First-principles data

When the interface between Cu(001) and diamond-type C(111) is calculated with r2SCAN+rVV10, the film–substrate separation is 1.95 Å.
We ran r2SCAN meta-GGA on the RhSi/ZnO(000-1) interface and found that its interfacial energy γ is 0.07 J m⁻².
When the hexagonal Hf5Ge3(10-10)/hexagonal WSe2(0001) interface is calculated with r2SCAN+rVV10, the minimum interfacial distance is 2.68 Å and the interface dipole is -0.46 eV.
When the rhombohedral NaInS2(10-14)/monoclinic CaGa4O7(110) interface is calculated with r2SCAN+rVV10, the W_sep is 1.23 J m⁻², the minimum interfacial distance is 2.11 Å and the interface dipole is -0.28 eV.
We ran r2SCAN+rVV10 with HSE06 band edges on tetragonal Y2BiO2(001) on orthorhombic Cs2Se3(010) (remark: this method failed a lab check: a barrier's change between two metals on one substrate) and found that its electron barrier height is 0.87 eV and its hole barrier height is 0.77 eV.
We ran r2SCAN+rVV10 with HSE06 band edges on P42/nmc ZrO2(100) on Fddd Sc2S3(001) and found that its valence band offset of the film with respect to the substrate is -1.88 eV and its conduction band offset of the film with respect to the substrate is 1.88 eV.
We ran r2SCAN+rVV10 on Fm-3m TiC(100) on Cmcm YGe(001) and found that its W_sep is 1.87 J m⁻², its minimum interfacial distance is 1.94 Å and its Φ(film) − Φ(substrate) is 1.37 eV.
When the interface between W(110) and polar orthorhombic hafnia-type ZrO2(210) is calculated with r2SCAN+rVV10, the film–substrate separation is 1.88 Å.
When the Ti2Pd3/O-terminated diamond(111) interface is calculated with r2SCAN with HSE06 band edges (remark: this method failed its lab check), the electron barrier height is 3.07 eV and the hole barrier height is 2.23 eV.
We ran r2SCAN+rVV10 on the oP10-CrB4(101)/cubic LuPd(100) interface and found that its W_sep is 3.34 J m⁻², its minimum interfacial distance is 2.49 Å and its Φ(film) − Φ(substrate) is 1.65 eV.
We ran r2SCAN with HSE06 band edges on the TiRe/c-BN(110) interface (remark: this method failed its lab check) and found that its electron barrier height is 3.51 eV and its hole barrier height is 2.27 eV.
We ran r2SCAN+rVV10 on Pb(111) on MgO(110) (rock salt structure) (remark: this method failed a lab check: a work of adhesion's change between two substrates) and found that its W_sep is 0.93 J m⁻², its W_ad (capped at 2γ_metal) is 0.93 J m⁻² and its θ_c is 9 degrees. When Pb on MgO is measured, the work of adhesion is 0.57 J/m² ((100) face, solid metal particles, ultrahigh vacuum, adsorption calorimetry).